Simulation summary

* monoclinic Mo5CrN6 in No. 12, biaxially strained by -1% in the (001) plane: LDA calculated band gap 0.00 eV